LAK on r²SCAN geometries run on amorphous In-Ga oxide (In:Ga = 1:2), O atom (bonded to 3 Ga; 3.06 Å from the defect) at interstitial H (charge -1; as a hydroxyl; nearest metals Ga at 2.5 Å, In at 2.7 Å, Ga at 2.8 Å, Ga at 3.0 Å and In at 3.1 Å) (remark: such values missed their lab check; a learned potential made the glass; metals trap two of the electrons, and in HSE06 such forms are almost never as stable as charge +1) finished: ¹⁷O C_Q = 5.20 MHz
r²SCAN+rVV10 run on P42/nmc tetragonal ZrO2, Ag on 6.25% of cation sites, compensating O vacancies on 4.69% of O sites, zero external stress, random alloy modelled by one Zr30Ag2O61 SQS (remark: this method missed its lab check) finished: total energy relative to monoclinic = 1.8 meV per formula unit
LAK on r²SCAN geometries run on InGaZnO4 (R3m) with Ce on 11.1% of the Zn sites (1.4×10²¹ cm⁻³), crystal with Ga and Zn in separate layers, periodic array of neutral dopants, at the undoped r2SCAN lattice, no spin-orbit coupling (remark: not checked against measurements) finished: mean energy of the second-lowest majority-spin Ce f level in the conduction band (above the valence band edge) = 5.08 eV, bottom of the second-lowest majority-spin Ce f level in the conduction band (above the valence band edge) = 4.21 eV, top of the second-lowest majority-spin Ce f level in the conduction band (above the valence band edge) = 5.69 eV, filling of the second-lowest majority-spin Ce f level in the conduction band = 0.0 %, share on Ce of the second-lowest majority-spin Ce f level in the conduction band = 78 %
rev-vdW-DF2 run on Ru(CO) adsorbed on Al/Ru-terminated RuAl(110) (remark: this method missed its lab check; some starts fell apart, so it may be short-lived) finished: E_f (vs. Ru(s), CH4(g), H2O(g), H2(g)) = 2.51 eV
transition-state theory on rev-vdW-DF2 with r²SCAN+rVV10's prefactor run on lone Mn adatom on F/Si(111) with every first-layer Si atom bearing one F (remark: the same calculation in r2SCAN+rVV10 missed its lab check on barriers; functionals disagree on its spin; an idealized termination; only a scale, as the barrier is under 3 kT) finished: hopping rate per path in the easiest direction at 400 °C = 1.2e+11 s⁻¹
r2SCAN meta-GGA run on titanium [P63/mmc], self-supporting film (orientation (0001), thickness 0.23 nm), conduction along [1-100] at 300 K, thickness of 1 atomic plane (remark: not checked against measurements; magnetic here, unlike the bulk, perhaps spuriously) finished: conductance per unit width in the ballistic limit = 5.00 G₀/nm, ballistic conductance per unit cross-sectional area = 1.67 ×10¹⁵ S/m², ballistic G/A as a fraction of the bulk value = 2.81, fraction of bulk conductivity at the same constant scattering time = 4.05, majority-spin ballistic conductance fraction G_maj/(G_maj + G_min) = 75 %
harmonic transition-state theory on rev-vdW-DF2 run on reaction HCOOH* → HCO* + OH* on Ir(211) precovered with 1.6 (MeCp) per nm², simulation cell of 1.82 nm² in the surface plane (remark: this method missed its lab check on clean surfaces' barriers) finished: log10 of the forward rate constant in s⁻¹ at 200 °C = 7.3, log10 of the forward rate constant in s⁻¹ at 300 °C = 8.0, log10 of the forward rate constant in s⁻¹ at 400 °C = 8.6, log10(k_rev/s⁻¹) at 300 °C, per site at unit coverages = 0.5
BEEF-vdW on rev-vdW-DF2 geometries run on clean ZrN(100), ordered monolayer of the thiol C18H38S (R-SH → RS* + ½ H2, R = octadecyl), surface density 3.18 molecules per nm², 1 in each cell (remark: this kind of calculation missed its lab check; such changes were mostly too negative) finished: coating-induced work function change = 0.89 eV